First-principles data

AM05 predicts that HgIn₄P₄Te (R3m) (remark: doubtful: it includes the strain energy of another functional's geometry) has an E_form of -0.2 eV atom⁻¹.

GLLB-SC predicts that BaSr₃SeTe₃ (Amm2) ((010) in-plane biaxial strain of -1%) has a mh* (harmonic average over directions) of 0.463 mₑ.